Simulation summary

At the HSEsol level, As4HgMgSi2 (I-4) shows a calculated band gap of 1.6 eV.